First-principles data

RaSe3Sr2 (P-3m1, trigonal), +2% biaxial strain parallel to (11-20), zero out-of-plane strain by DFT-PBEsol → ε(0) 13.5
SnPbSi2O8 (C2/m) by DFT (r2SCAN) → polycrystalline transverse sound velocity 4.134 km s⁻¹, Debye temperature (elastic) 631.0 K
As3CdO6Tl (R3, rhombohedral) by DFT (r2SCAN) → E_form -1.18 eV atom⁻¹
CdSSnTe (Pmm2, orthorhombic) by DFT-PBEsol → E_form -0.35 eV atom⁻¹
NbRuBi (F-43m) by rSCAN → E_form -0.16 eV atom⁻¹
Y2SiTe (I41/amd) by MACE-MPA-0 (machine-learned potential) → atomic volume 27.6 Å^3/atom
Ti3NbCN3 (R3m) by PET-MAD-S 1.6 (machine-learned potential) (remark: without LO-TO splitting) → ω_max(Γ) 620 1/cm
B4TaTi (Pmma, orthorhombic), 2/2 SL by DFT-PBEsol → compression modulus 294 GPa
CdLaMgSc (F-43m, cubic), uniaxial strain ∥ [100]: +2% by SevenNet-0 (machine-learned potential) → strain energy 1.150 meV per atom, uniaxial tensile stress (negative in compression) 0.691 GPa
InGa2N2As (Imm2), -0.75% biaxial strain in the (001) plane by DFT (LDA) → atomic volume 15.6 Å^3/atom
Ti3TaIn2 (P-3m1) by DFT (r2SCAN) → ab-plane electron-phonon resistivity at 300 K 47.03 uOhm cm, c-axis resistivity due to electron-phonon scattering at 300 K 56.14 uOhm cm, λ 0.312, average distance an electron travels between collisions at 300 K 3.972 nm
Cd2Hg2SSe3 (Pm, monoclinic) by HISS → calculated band-gap energy 1.15 eV